Relaxed structures from a DFT study of Co on Zn's site in MgZn7Se8 (F-43m)

They can include metastable forms and reference structures, such as a clean host or a free molecule. Learned potentials proposed many of the starting structures, and made any amorphous part.

A periodic cell (CoMg4Se32Zn27, charge +3, net moment 2 μB), relaxed in HSE06:
64
Lattice="0 11.4043 0 -11.4043 0 0 0 0 11.4043" pbc="T T T"
Zn -0.008 5.693 0
Zn -2.856 8.548 0.008
Zn -5.711 11.395 0
Se -4.274 1.434 1.426
Se -7.153 4.25 1.445
Se -1.431 4.277 1.424
Se -9.97 7.132 1.425
Se -7.125 9.972 1.425
Se -1.452 9.951 1.446
Se -9.942 1.462 1.451
Se -4.244 7.161 1.46
Zn -5.741 2.829 2.836
Zn -0.007 2.84 2.845
Zn -8.575 5.663 2.837
Zn -2.85 5.713 2.849
Zn -5.691 8.553 2.85
Zn -0.008 8.553 2.846
Zn -8.564 11.397 2.844
Zn -2.851 11.395 2.846
Se -7.165 1.454 4.237
Se -9.948 4.239 4.239
Se -1.456 7.163 4.237
Se -4.24 9.948 4.235
Se -1.429 1.43 4.268
Se -4.307 4.298 4.296
Se -7.109 7.095 4.296
Se -9.973 9.975 4.268
Mg -5.698 0.002 5.695
Zn -8.56 2.844 5.69
Zn -2.848 2.839 5.715
Mg -11.402 5.705 5.695
Co -5.69 5.715 5.701
Zn -8.566 8.556 5.716
Zn -2.84 8.564 5.684
Zn -0.004 11.4 5.7
Se -9.972 1.431 7.123
Se -1.448 4.245 7.148
Se -7.089 4.315 7.084
Se -4.281 7.12 7.104
Se -7.159 9.957 7.149
Se -1.423 9.981 7.125
Se -4.236 1.455 7.157
Se -9.947 7.167 7.156
Zn -5.682 2.836 8.556
Zn -0.004 2.842 8.555
Zn -8.565 5.721 8.554
Zn -2.838 5.666 8.56
Zn -5.738 8.567 8.561
Zn -0.004 8.554 8.556
Zn -8.562 11.399 8.555
Zn -2.849 11.401 8.556
Se -1.459 1.464 9.94
Se -4.242 4.245 9.94
Se -7.158 7.162 9.94
Se -9.941 9.944 9.94
Se -7.124 1.433 9.966
Se -9.97 4.278 9.966
Se -1.431 7.134 9.968
Se -4.271 9.972 9.968
Mg -11.403 0.001 11.395
Zn -8.559 2.844 11.403
Zn -2.854 2.845 11.401
Mg -5.698 5.706 11.397
Zn -8.558 8.55 11.401

A periodic cell (CoMg4Se32Zn27, charge -3), relaxed in HSE06 with forces of up to 0.10 eV/Å left:
64
Lattice="0 11.4043 0 -11.4043 0 0 0 0 11.4043" pbc="T T T"
Zn -2.867 2.847 0.004
Zn -8.558 8.539 0.003
Zn -2.862 8.543 -0.001
Se -4.297 1.412 1.419
Se -9.944 1.463 1.442
Se -1.427 4.268 1.426
Se -9.994 7.109 1.418
Se -7.138 9.979 1.425
Se -7.16 4.245 1.476
Se -4.256 7.15 1.474
Se -1.467 9.94 1.458
Zn -0.015 2.838 2.856
Zn -5.677 2.869 2.876
Zn -8.537 5.728 2.875
Zn -2.879 5.653 2.88
Zn -5.753 8.528 2.879
Zn -0.009 8.54 2.854
Zn -8.568 11.392 2.856
Zn -2.866 11.397 2.855
Se -7.166 1.459 4.239
Se -9.946 4.239 4.239
Se -1.481 7.154 4.246
Se -4.252 9.924 4.247
Se -1.419 1.398 4.278
Se -4.25 4.238 4.307
Se -7.168 7.155 4.305
Se -10.007 9.986 4.277
Co -5.763 5.643 5.515
Zn -2.827 2.846 5.687
Zn -8.519 2.887 5.739
Mg -0.008 5.701 5.702
Zn -8.56 8.579 5.686
Mg -5.705 11.398 5.702
Zn -0.013 11.393 5.724
Zn -2.915 8.49 5.761
Se -4.39 7.014 7.02
Se -9.976 1.429 7.122
Se -7.073 4.332 7.059
Se -1.449 9.956 7.134
Se -4.242 1.458 7.16
Se -1.461 4.248 7.166
Se -9.947 7.163 7.159
Se -7.157 9.943 7.166
Zn -8.541 0.011 8.542
Zn -11.393 2.864 8.543
Zn -5.746 2.886 8.509
Zn -8.519 5.659 8.509
Zn -2.902 5.75 8.493
Zn -5.655 8.503 8.492
Zn -0.019 8.538 8.556
Zn -2.867 11.386 8.556
Se -1.461 1.459 9.938
Se -4.244 4.239 9.933
Se -7.166 7.162 9.931
Se -9.947 9.944 9.937
Se -7.121 1.435 9.969
Se -9.97 4.285 9.97
Se -1.451 7.119 9.969
Se -4.287 9.954 9.969
Zn -8.536 2.869 11.386
Mg -5.71 5.696 11.393
Zn -0.015 5.686 11.388
Zn -5.72 11.39 11.388
Mg -0.01 11.396 11.399

A periodic cell (CoMg4Se32Zn27, charge -3, net moment 2 μB), relaxed in HSE06:
64
Lattice="0 11.4043 0 -11.4043 0 0 0 0 11.4043" pbc="T T T"
Mg 0 -0.001 0
Zn -2.861 2.853 0.003
Zn -8.551 8.541 0.001
Se -4.282 1.416 1.415
Se -1.421 4.273 1.421
Se -9.99 7.122 1.412
Se -1.462 9.942 1.448
Se -7.132 9.984 1.417
Se -9.939 1.465 1.451
Se -7.147 4.253 1.48
Se -4.25 7.151 1.476
Zn -2.851 0.001 2.846
Zn 0.001 8.552 2.846
Zn -8.55 -0.001 2.858
Zn -5.655 2.873 2.871
Zn 0 2.854 2.859
Zn -8.539 5.74 2.862
Zn -2.867 5.658 2.879
Zn -5.737 8.545 2.869
Se -7.157 1.47 4.244
Se -9.934 4.245 4.247
Se -1.466 7.161 4.245
Se -4.241 9.939 4.247
Se -1.41 1.409 4.273
Se -4.248 4.254 4.302
Se -7.166 7.173 4.275
Se -9.996 9.994 4.273
Co -5.738 5.699 5.577
Mg -5.703 0 5.7
Zn -2.833 2.848 5.685
Mg 0 5.701 5.7
Zn -8.559 8.574 5.688
Zn -0.003 11.401 5.716
Zn -8.521 2.88 5.754
Zn -2.893 8.509 5.751
Se -9.977 1.425 7.128
Se -7.083 4.31 7.095
Se -4.326 7.068 7.074
Se -1.433 9.969 7.128
Se -4.24 1.459 7.161
Se -1.457 4.246 7.16
Se -9.942 7.161 7.16
Se -7.155 9.944 7.161
Zn -8.538 0.011 8.546
Zn -11.391 2.865 8.546
Zn -5.74 2.877 8.524
Zn -8.52 5.659 8.519
Zn -2.882 5.738 8.505
Zn -5.66 8.515 8.501
Zn -0.015 8.539 8.555
Zn -2.863 11.387 8.556
Se -1.457 1.458 9.941
Se -4.243 4.247 9.935
Se -7.155 7.16 9.932
Se -9.946 9.946 9.941
Se -7.123 1.432 9.98
Se -9.969 4.281 9.978
Se -1.436 7.116 9.975
Se -4.288 9.965 9.974
Zn -8.529 2.874 11.402
Mg -5.703 5.7 11.402
Zn -0.004 5.694 11.393
Zn -2.86 8.543 11.398
Zn -5.707 11.4 11.393

A periodic cell (CoMg4Se32Zn27, charge +3), relaxed in DD-RSH-CAM with forces of up to 0.13 eV/Å left:
64
Lattice="0 11.4043 0 -11.4043 0 0 0 0 11.4043" pbc="T T T"
Zn -2.849 2.83 0.007
Zn -2.866 8.54 0.021
Zn -8.572 8.55 0.006
Se -4.277 1.421 1.432
Se -9.944 1.463 1.438
Se -7.151 4.25 1.44
Se -1.431 4.277 1.424
Se -9.982 7.126 1.43
Se -7.128 9.973 1.425
Se -1.449 9.955 1.447
Se -4.263 7.141 1.474
Zn -5.746 2.817 2.829
Zn -0.017 2.831 2.842
Zn -8.588 5.654 2.826
Zn -8.575 11.387 2.84
Zn -2.866 5.693 2.861
Zn -5.712 8.535 2.861
Zn -0.025 8.537 2.857
Zn -2.866 11.378 2.859
Se -7.158 1.429 4.234
Se -9.975 4.248 4.236
Se -1.437 1.422 4.273
Se -4.345 4.263 4.336
Se -7.142 7.059 4.332
Se -1.478 7.143 4.258
Se -4.261 9.926 4.257
Se -9.984 9.968 4.273
Zn -8.525 2.879 5.637
Co -5.627 5.778 5.631
Zn -11.398 0.006 5.709
Zn -2.837 2.818 5.742
Mg -0.007 5.705 5.696
Zn -2.864 8.541 5.707
Zn -8.585 8.566 5.738
Mg -5.701 11.397 5.694
Se -6.982 4.418 6.974
Se -9.929 1.472 7.102
Se -1.447 4.254 7.15
Se -4.333 7.074 7.145
Se -7.153 9.957 7.147
Se -1.426 9.977 7.125
Se -4.241 1.431 7.153
Se -9.971 7.164 7.153
Zn -8.553 0.011 8.549
Zn -11.392 2.847 8.546
Zn -5.647 2.88 8.516
Zn -8.521 5.755 8.513
Zn -2.832 5.661 8.585
Zn -5.745 8.574 8.585
Zn -0.013 8.556 8.57
Zn -2.849 11.391 8.569
Se -7.108 1.474 9.927
Se -1.44 1.46 9.94
Se -9.93 4.296 9.923
Se -9.941 9.963 9.942
Se -4.241 4.247 9.965
Se -1.432 7.129 9.984
Se -7.153 7.16 9.964
Se -4.275 9.972 9.984
Zn -5.718 0.007 11.393
Mg 0.001 0 11.399
Zn -8.556 2.851 11.384
Zn -11.397 5.686 11.391
Mg -5.699 5.701 11.403

A periodic cell (CoMg4Se32Zn27, charge +3, net moment 2 μB), relaxed in DD-RSH-CAM:
64
Lattice="0 11.4043 0 -11.4043 0 0 0 0 11.4043" pbc="T T T"
Zn -2.861 8.543 0.008
Se -4.267 1.424 1.416
Se -9.945 1.459 1.444
Se -7.15 4.253 1.448
Se -1.42 4.28 1.42
Se -9.979 7.136 1.415
Se -7.124 9.984 1.42
Se -4.247 7.157 1.457
Se -1.45 9.954 1.453
Zn -5.713 2.835 2.839
Zn -0.002 2.844 2.845
Zn -8.569 5.69 2.839
Zn -2.856 5.688 2.847
Zn -5.716 8.547 2.847
Zn -8.561 11.402 2.844
Zn -0.015 8.54 2.854
Zn -2.863 11.389 2.855
Se -7.152 1.458 4.246
Se -9.946 4.252 4.246
Se -1.454 7.156 4.248
Se -4.248 9.95 4.247
Se -1.417 1.427 4.27
Se -4.264 4.255 4.26
Se -7.149 7.14 4.26
Se -9.977 9.987 4.269
Mg -5.706 -0.001 5.696
Zn -2.851 2.837 5.707
Zn -8.55 2.853 5.695
Co -5.696 5.708 5.688
Mg 0 5.699 5.697
Zn -2.858 8.546 5.704
Zn -8.567 8.553 5.706
Zn -0.007 11.397 5.706
Se -9.971 1.432 7.118
Se -7.123 4.28 7.12
Se -1.451 4.257 7.149
Se -4.262 7.141 7.146
Se -7.147 9.953 7.148
Se -1.421 9.982 7.123
Se -4.248 1.459 7.152
Se -9.944 7.156 7.152
Zn -0.002 2.848 8.545
Zn -5.708 2.854 8.542
Zn -8.549 5.696 8.541
Zn -8.555 11.402 8.546
Zn -2.849 5.694 8.562
Zn -0.003 8.549 8.553
Zn -5.711 8.555 8.562
Zn -2.855 11.401 8.553
Se -1.445 1.458 9.943
Se -4.247 4.252 9.945
Se -7.151 7.156 9.945
Se -9.945 9.958 9.943
Se -7.119 1.431 9.971
Se -9.973 4.285 9.97
Se -1.418 7.137 9.979
Se -4.268 9.986 9.979
Zn -8.557 2.847 11.392
Zn -2.854 2.843 11.398
Mg -5.705 5.698 11.399
Zn -0.005 5.688 11.397
Zn -8.561 8.549 11.398
Zn -5.716 11.399 11.399
Mg -0.004 11.399 11.401

A periodic cell (CoMg4Se32Zn27, charge +1, net moment 4 μB), relaxed in DD-RSH-CAM:
64
Lattice="0 11.4043 0 -11.4043 0 0 0 0 11.4043" pbc="T T T"
Zn -2.853 8.55 -0.001
Se -4.274 1.425 1.419
Se -7.147 4.257 1.446
Se -1.422 4.276 1.42
Se -9.979 7.13 1.419
Se -7.128 9.982 1.42
Se -1.443 9.961 1.446
Se -9.949 1.455 1.45
Se -4.247 7.157 1.454
Zn -5.704 2.845 2.841
Zn -0.003 2.847 2.848
Zn -8.558 5.7 2.841
Zn -2.852 5.693 2.844
Zn -0.005 8.549 2.844
Zn -5.711 8.552 2.844
Zn -8.556 11.401 2.848
Zn -2.854 11.398 2.844
Se -7.153 1.454 4.247
Se -9.95 4.251 4.247
Se -1.45 7.158 4.247
Se -4.246 9.954 4.247
Se -1.423 1.428 4.277
Se -4.267 4.266 4.258
Se -7.137 7.137 4.258
Se -9.976 9.981 4.277
Mg -5.699 0.003 5.692
Zn -8.558 2.846 5.699
Zn -2.855 2.849 5.698
Mg -11.401 5.704 5.692
Co -5.703 5.7 5.693
Zn -8.554 8.548 5.698
Zn -2.858 8.546 5.701
Zn -0.011 11.392 5.696
Se -9.979 1.425 7.123
Se -7.135 4.269 7.137
Se -1.447 4.259 7.146
Se -4.268 7.136 7.138
Se -7.145 9.956 7.146
Se -1.424 9.98 7.126
Se -4.246 1.455 7.153
Se -9.949 7.157 7.153
Zn -0.01 2.849 8.544
Zn -8.555 11.394 8.544
Zn -5.709 2.845 8.551
Zn -8.559 5.695 8.551
Zn -2.853 5.703 8.551
Zn -0.006 8.546 8.551
Zn -5.701 8.551 8.551
Zn -2.858 11.398 8.551
Se -1.451 1.454 9.947
Se -4.249 4.254 9.947
Se -7.15 7.155 9.947
Se -9.95 9.953 9.947
Se -7.127 1.425 9.977
Se -9.979 4.277 9.977
Se -1.423 7.13 9.981
Se -4.274 9.981 9.981
Mg -11.399 0.005 11.393
Zn -8.555 2.849 11.401
Zn -2.857 2.847 11.398
Mg -5.7 5.704 11.397
Zn -0.007 5.697 11.399
Zn -8.557 8.547 11.398
Zn -5.706 11.396 11.399

A periodic cell (CoMg4Se32Zn27, net moment 3 μB), relaxed in DD-RSH-CAM:
64
Lattice="0 11.4043 0 -11.4043 0 0 0 0 11.4043" pbc="T T T"
Se -4.278 1.422 1.42
Se -9.952 1.452 1.448
Se -7.149 4.255 1.443
Se -1.424 4.274 1.419
Se -9.981 7.126 1.42
Se -4.251 7.152 1.449
Se -7.129 9.98 1.419
Se -1.448 9.956 1.443
Zn -5.705 2.847 2.843
Zn -0.004 2.848 2.85
Zn -8.557 5.699 2.843
Zn -2.849 5.696 2.844
Zn -5.708 8.555 2.844
Zn -0.003 8.551 2.847
Zn -8.556 11.4 2.85
Zn -2.853 11.4 2.847
Se -7.154 1.451 4.246
Se -9.953 4.25 4.246
Se -1.453 7.152 4.247
Se -4.252 9.951 4.247
Se -1.425 1.422 4.273
Se -4.268 4.265 4.263
Se -7.139 7.136 4.263
Se -9.981 9.978 4.272
Mg -5.698 0.004 5.694
Zn -8.557 2.847 5.701
Zn -2.848 2.847 5.7
Mg -11.4 5.706 5.694
Co -5.699 5.705 5.695
Zn -8.557 8.556 5.7
Zn -2.849 8.554 5.702
Zn -0.001 11.403 5.699
Se -9.98 1.424 7.123
Se -4.251 1.451 7.15
Se -7.135 4.269 7.131
Se -1.448 4.255 7.144
Se -4.267 7.136 7.134
Se -9.952 7.153 7.15
Se -7.149 9.956 7.144
Se -1.424 9.98 7.124
Zn -0.002 2.851 8.547
Zn -8.553 11.402 8.547
Zn -5.706 2.847 8.553
Zn -8.557 5.697 8.553
Zn -2.848 5.699 8.552
Zn -0.004 8.55 8.551
Zn -5.705 8.556 8.552
Zn -2.854 11.4 8.551
Se -1.452 1.452 9.947
Se -4.251 4.25 9.948
Se -7.154 7.153 9.948
Se -9.952 9.951 9.947
Se -7.129 1.424 9.975
Se -9.98 4.275 9.975
Se -1.425 7.126 9.976
Se -4.277 9.979 9.976
Mg -11.4 0.003 11.396
Zn -2.854 2.847 11.402
Zn -8.553 2.851 11.401
Mg -5.698 5.706 11.396
Zn -0.001 5.699 11.4
Zn -8.557 8.549 11.402
Zn -2.852 8.552 11.403
Zn -5.705 11.403 11.4

A periodic cell (CoMg4Se32Zn27, charge -1, net moment 2 μB), relaxed in DD-RSH-CAM:
64
Lattice="0 11.4043 0 -11.4043 0 0 0 0 11.4043" pbc="T T T"
Zn -8.551 2.853 0.003
Zn -0.007 5.701 0.004
Zn -5.702 11.396 0.004
Se -9.956 1.448 1.446
Se -4.276 1.426 1.417
Se -7.147 4.256 1.441
Se -1.423 4.275 1.421
Se -9.978 7.127 1.418
Se -4.245 7.159 1.439
Se -7.129 9.98 1.42
Se -1.438 9.966 1.435
Zn -2.849 0.002 2.843
Zn -11.402 8.555 2.842
Zn -8.55 0.001 2.85
Zn -11.402 2.853 2.851
Zn -5.665 2.884 2.868
Zn -8.52 5.739 2.868
Zn -2.868 5.682 2.863
Zn -5.722 8.536 2.863
Se -7.148 1.456 4.238
Se -9.947 4.256 4.238
Se -1.443 7.158 4.239
Se -4.245 9.96 4.24
Se -1.422 1.426 4.269
Se -4.279 4.305 4.275
Se -7.099 7.124 4.275
Se -9.979 9.982 4.269
Mg -5.694 0.007 5.69
Zn -8.561 2.841 5.713
Zn -2.872 2.884 5.659
Mg -11.397 5.709 5.69
Zn -8.521 8.532 5.659
Zn -2.869 8.534 5.716
Zn -0.007 11.397 5.694
Co -5.775 5.629 5.767
Se -9.993 1.41 7.127
Se -4.243 1.457 7.144
Se -1.445 4.257 7.141
Se -4.28 7.123 7.093
Se -9.947 7.161 7.144
Se -7.147 9.959 7.141
Se -1.424 9.98 7.122
Se -7.188 4.215 7.183
Zn -2.855 0 8.546
Zn -0.008 2.852 8.546
Zn -2.874 5.738 8.515
Zn -5.666 8.529 8.515
Zn 0 8.549 8.546
Zn -8.551 11.395 8.546
Zn -5.718 2.843 8.559
Zn -8.562 5.685 8.558
Se -4.243 4.255 9.946
Se -7.15 7.161 9.945
Se -7.133 1.411 9.989
Se -1.45 1.448 9.952
Se -9.994 4.271 9.989
Se -1.422 7.127 9.974
Se -9.956 9.953 9.952
Se -4.276 9.981 9.974
Mg -11.397 0.007 11.393
Zn -2.854 2.853 11.4
Mg -5.696 5.708 11.395
Zn -8.551 8.549 11.4
Zn -2.848 8.556 11.397

A periodic cell (CoMg4Se32Zn27, charge -3), relaxed in DD-RSH-CAM:
64
Lattice="0 11.4043 0 -11.4043 0 0 0 0 11.4043" pbc="T T T"
Zn -8.562 8.534 0
Se -4.29 1.403 1.405
Se -9.953 1.454 1.437
Se -1.43 4.263 1.416
Se -9.998 7.114 1.411
Se -1.464 9.94 1.441
Se -7.142 9.972 1.421
Se -7.152 4.257 1.468
Se -4.269 7.14 1.471
Zn -5.672 2.857 2.85
Zn -0.009 8.541 2.846
Zn -2.863 11.397 2.845
Zn -0.01 2.846 2.854
Zn -8.537 5.742 2.863
Zn -2.872 5.653 2.864
Zn -5.761 8.525 2.876
Zn -8.562 11.396 2.852
Se -7.162 1.459 4.245
Se -9.945 4.246 4.244
Se -1.472 7.148 4.248
Se -4.258 9.935 4.245
Se -1.418 1.402 4.274
Se -4.251 4.233 4.267
Se -7.151 7.135 4.301
Se -10.002 9.984 4.272
Co -5.681 5.683 5.632
Zn -2.846 2.843 5.677
Zn -8.536 2.871 5.741
Mg -0.005 5.694 5.693
Zn -2.896 8.513 5.743
Zn -8.558 8.556 5.675
Mg -5.712 11.399 5.693
Zn -0.013 11.39 5.714
Se -9.99 1.417 7.118
Se -4.257 1.451 7.15
Se -1.463 4.247 7.147
Se -7.113 4.305 7.092
Se -4.319 7.1 7.108
Se -9.956 7.151 7.149
Se -7.163 9.947 7.148
Se -1.442 9.965 7.124
Zn -8.545 0.009 8.538
Zn -11.398 2.863 8.536
Zn -5.75 2.879 8.51
Zn -8.534 5.662 8.515
Zn -2.882 5.731 8.512
Zn -5.682 8.533 8.518
Zn -0.02 8.535 8.549
Zn -2.87 11.388 8.55
Se -1.458 1.45 9.94
Se -4.259 4.243 9.933
Se -7.164 7.148 9.936
Se -9.957 9.946 9.94
Se -7.124 1.429 9.973
Se -9.98 4.281 9.974
Se -1.436 7.111 9.977
Se -4.293 9.972 9.979
Zn -2.872 2.845 11.403
Zn -8.538 2.869 11.394
Mg -5.711 5.695 11.397
Zn -0.011 5.684 11.397
Zn -2.87 8.534 11.401
Zn -5.725 11.392 11.397
Mg -0.01 11.396 11.399

A periodic cell (CoMg4Se32Zn27, charge -3, net moment 2 μB), relaxed in DD-RSH-CAM:
64
Lattice="0 11.4043 0 -11.4043 0 0 0 0 11.4043" pbc="T T T"
Mg 0 -0.001 0.001
Zn -8.529 2.874 0
Zn -2.86 2.854 0.002
Zn -8.549 8.543 0
Se -4.282 1.413 1.412
Se -9.946 1.458 1.444
Se -1.42 4.273 1.42
Se -9.993 7.122 1.409
Se -1.455 9.949 1.441
Se -7.132 9.986 1.416
Se -7.14 4.259 1.473
Se -4.255 7.144 1.467
Zn -2.851 0.001 2.846
Zn 0.001 8.553 2.846
Zn -8.548 0.001 2.858
Zn -5.656 2.869 2.867
Zn 0.001 2.856 2.858
Zn -8.543 5.737 2.856
Zn -2.864 5.659 2.875
Zn -5.733 8.55 2.863
Se -1.408 1.408 4.274
Se -7.15 1.464 4.251
Se -4.241 4.246 4.289
Se -9.941 4.252 4.254
Se -7.178 7.184 4.255
Se -1.458 7.154 4.251
Se -4.248 9.947 4.254
Se -9.996 9.996 4.274
Co -5.744 5.702 5.584
Mg -5.703 0.001 5.7
Zn -2.834 2.848 5.685
Mg -0.001 5.701 5.7
Zn -2.887 8.514 5.748
Zn -8.56 8.575 5.69
Zn -0.005 11.399 5.717
Zn -8.525 2.876 5.752
Se -9.981 1.422 7.128
Se -7.099 4.292 7.112
Se -4.309 7.082 7.09
Se -1.432 9.97 7.127
Se -4.247 1.453 7.153
Se -1.45 4.253 7.153
Se -9.949 7.153 7.154
Se -7.147 9.951 7.154
Zn -8.538 0.009 8.546
Zn -11.393 2.865 8.546
Zn -5.736 2.873 8.528
Zn -8.522 5.661 8.522
Zn -2.878 5.734 8.51
Zn -5.663 8.519 8.505
Zn -0.013 8.541 8.553
Zn -2.862 11.389 8.554
Se -1.45 1.451 9.948
Se -4.25 4.254 9.943
Se -7.149 7.152 9.94
Se -9.953 9.953 9.948
Se -7.123 1.429 9.982
Se -9.972 4.281 9.98
Se -1.433 7.116 9.977
Se -4.288 9.968 9.975
Mg -5.704 5.7 11.402
Zn -0.006 5.692 11.394
Zn -2.86 8.543 11.398
Zn -5.709 11.398 11.394
